We ran LC-ωPBE-D3(BJ)/SMD//B3LYP-D4 with no outer waters on the aqueous conversion of [Cu(C4H2O4)(H2O)2]⁻ (T-shaped, singlet, ligand bound by 1 carboxyl O) to [Cu(C4H2O4)(H2O)]⁻ (T-shaped, singlet, ligand bound by 2 carboxyl O) (balanced by liquid water; ligand, in any protonation state: maleate) (remark: not checked against measurements) and found that its standard Gibbs energy change at 25 °C is -9.9 kJ/mol. When an O atom (bonded to 3 Ga; 3.04 Å from the defect) at interstitial H (charge -1; as a hydroxyl; nearest metals Zn at 2.5 Å, Ga at 2.5 Å, Ga at 2.5 Å, Ga at 2.6 Å and Ga at 2.8 Å) in amorphous Ga-Zn oxide (Ga:Zn = 5:1) is calculated with LAK on r²SCAN geometries (remark: such values missed their lab check; a learned potential made the glass; metals trap two of the electrons; includes a lasting rearrangement of the glass), the quadrupole coupling C_Q of ¹⁷O is 4.57 MHz. When an ordered monolayer of the alkene C10H20 (C-H* + R-CH=CH2 → C-CH2CH2R*, R = octyl) on diamond(111) with complete H termination of the top C atoms, one H each (grafting density 3.65 molecules/nm², 1 per simulation cell) is calculated with rev-vdW-DF2 (remark: this kind of calculation missed its lab check; such changes were mostly too negative), the change in work function on coating (the step in the vacuum level, with no band bending) is -0.40 eV. When a vacancy of Se next to a vacancy of Se in zinc-blende ZnSe [F-43m] (in its lowest form at each charge) is calculated with HSE06 (remark: the pair may not be bound; not checked against measurements), the transition level above the valence band top at a hydrostatic volume change of -1.5% (+4/+2) is 0.470 eV, the transition level above the valence band top at a hydrostatic volume change of +1.5% (+4/+2) is 0.750 eV, the transition level above the valence band top at -2% biaxial strain in the (001) plane in the most favourable orientation (+4/+2) is 0.353 eV, the transition level above the valence band top at +2% biaxial strain in the (001) plane in the most favourable orientation (+4/+2) is 0.644 eV, the transition level above the valence band top at -1% strain under uniaxial stress along [110] in the most favourable orientation (+4/+2) is 0.505 eV and the transition level above the valence band top at +1% strain under uniaxial stress along [110] in the most favourable orientation (+4/+2) is 0.623 eV. We ran DD-PBE0 on HSE06 geometries on the complex formed by scandium replacing hafnium and a copper interstitial in monoclinic hafnia (charge +1, spin 1/2, about C1 symmetry, nucleus: Sc with 7 O at 2.05 to 2.33 Å and 1 Cu at 2.51 Å, part of the defect, 2.51 Å from the atom with the most spin) and found that its net spin on the atom (in its Voronoi cell) is -0.005 electrons. We ran one-shot HSE06 on r²SCAN+rVV10 orbitals and geometries on a free-standing (001) film of 6 cation layers cut from monoclinic (P21/c) Hf0.5Zr0.5O2 (Hf and Zr in alternate planes, 2×1 cell, bare, doped with 1 Si for Hf per 53 Å² cell, dopants in the outermost cation layer at the face with the lower vacuum level before doping) (remark: not checked against measurements; includes a lasting rearrangement of the host) and found that its solution energy (taking up α-cristobalite and giving off monoclinic HfO2) is -0.340 eV per Si. When a surface Ga atom (bonded to 4 O, and to Cl of the adsorbate; 2.3 Å below the adsorbate-free surface's top heavy atom) beside the adsorbed product of the step O-H* + O-ZrCl3* → (O)2ZrCl2* + HCl (earlier: ZrCl4 binds at O-H and loses Cl as HCl) on amorphous InGaZnO4 with 6.9 OH groups/nm² (surface coverage 0.86 nm⁻²) is calculated with HSE06 ΔSCF on r²SCAN+rVV10 geometries (remark: its lab check passed, but had no case like this; one small patch, and a learned potential made the glass; the surface is metastable, as it has a lower form; its calibration, in a metal, may not carry over; the product may have lower forms), the core-level Ga 2p3/2 binding energy (from the vacuum level of the adsorbate-free surface, calibrated to one measured line) is 1122.25 eV. We ran DD-PBE0 on HSE06 geometries on Al on Ga's site next to Mg on Ga's site in β-Ga2O3 [C2/m] (charge +1, spin 1, on the Ga site with 6 O at a mean 2.00 Å and the Ga site with 6 O at a mean 2.00 Å, about C1 symmetry, nucleus: Ga with 6 O at 1.93 to 2.11 Å, 2.11 Å from the atom with the most spin) and found that its quadrupole coupling eQVzz/h of ⁶⁹Ga is 20.8 MHz and its net spin on the atom (in its Voronoi cell) is -0.006 electrons. When the reaction cyclo[CH2CH2CH2CHCH2CH2CHCH]* → cod* + H* on Al/Cu-terminated η2-CuAl(001) (axes b < c < a) (cod: 1,5-cyclooctadiene) is calculated with rev-vdW-DF2 (remark: not checked against measurements), the reaction energy (each species adsorbed separately) is 0.46 eV. When a gain peak (mostly the antisymmetric C-H stretch of CH3 bonded to Si) in the infrared difference spectrum (after less before, reacting groups only, field normal to the surface, 20 cm-1 line width) of the step SiMe3(NMe2) → SiMe3* + NMe2* on Si(100)-p(2×2) (clean, buckled dimers) (cell area 1.2 nm²) is calculated with r²SCAN+rVV10 (remark: the product may have lower forms), the harmonic wavenumber is 3083 cm-1. When the gas-phase ion-pair formation e⁻ + MnCp(CO)(CNMe) → Mn(CO)(CNMe)⁺ + Cp⁻ + e⁻ (CNMe: methyl isocyanide) is calculated with r²SCAN-D4//ωB97X-D3(BJ) (remark: not checked against measurements; a ground state's spin is unsure), the thermochemical threshold energy at 0 K is 7.74 eV. When the band of the O-H stretch of weakly hydrogen-bonded OH bonded to Si (the higher in wavenumber of 2 such; one mode per cell) at the reacting site before the step O-SiMe3* + Sn(NMe2)4 → O-Sn(NMe2)3* + SiMe3(NMe2) (earlier: SiMe3(NMe2) binds at O-H and loses NMe2 as HNMe2) on α-cristobalite SiO2(101) with 4.9 single silanols per nm² (1.6 nm² cell) is calculated with GGA-PBEsol (remark: not checked against measurements), the infrared intensity (per cell, field normal to the surface) is 0.3 km/mol.